crystal; space group; functional; remark; density of states within about 0.2 eV of the Fermi level [states/eV per atom]; spin polarisation near the Fermi level [%]; largest spin moment on one atom [μB]
antiperovskite PtMn3N; Pm-3m, No. 221; revTPSS; not the ground state; 0.761; 33.34; 3.189